| Crystal | Space group | Case | Functional | Calculated band gap [eV] |
|---|---|---|---|---|
| K4InI3Br2 | C2/m | under uniaxial strain of +3% in the [010] direction, other dimensions fixed | DFT-r2SCAN | 3.11 |